We ran HSE06-D3(BJ)//r2SCAN+rVV10 on the reaction Ge2H6(g) → GeH3* + GeH3* (dissociative adsorption; the two halves go to facing atoms of two dimer rows) at whichever two nearby dimer atoms give the lowest path (bare Si and bare Si) on clean Si(001)-2x1 (slab model with a 2.36 nm² lateral cell) (remark: r2SCAN+rVV10 missed its lab check on barriers; a state with two lone dangling bonds may have a lower, spin-polarized form) and found that its Ea (relative to the adsorbed state) is 0.58 eV, its transition-state energy relative to the separated reactants is -0.33 eV, its energy barrier of the reverse step is 2.04 eV and its energetic span δE, max(Ej − Ei) with state j after state i is 0.58 eV.
When the ligand transfer F* + AlCl2(CH3) → Cl* + AlFCl(CH3), which hands Cl to a top Si atom (originally bonded to 3 O and 1 F) on F-covered α-cristobalite SiO2(101), 4.9 F per nm² (periodic surface cell, 1.63 nm² in area) is calculated with rev-vdW-DF2//r2SCAN+rVV10 (remark: r2SCAN+rVV10 missed its lab check on barriers; a higher saddle may lie on the way), the activation energy Ea, referenced to the adsorbed state is 0.82 eV, the transition-state energy relative to the separated reactants is 0.30 eV, the Ea,rev (from the adsorbed products) is 0.16 eV and the max_(i<j) (Ej − Ei) along the reaction path, including desorption is 0.82 eV.